Simulation summary

## InSb3Se6(010) slab [P21/m], film 4.1 angstroms in thickness
LDA results
ionization potential (IP): 5.19 eV

## Br4Cd2I4PbSn [P-1]
r²SCAN+rVV10 results
hole effective mass (harmonic mean over directions): 1.118 m_0
energy of mixing ΔE_mix (reference states: PbCdBr2I2 and SnCdBr2I2, both in space group C2/m): 0.148 meV/atom

## NbCoGe [Pnma], (100) surface, 9.4 Å film
PBEsol results
calculated bandgap energy: 0.00 eV

## Li2ZnSi [P63/mmc], (0001) surface, 4.1 Å film
HISS results
remark: doubtful: this k-mesh is coarse for a metal
ionization potential (IP): 2.19 eV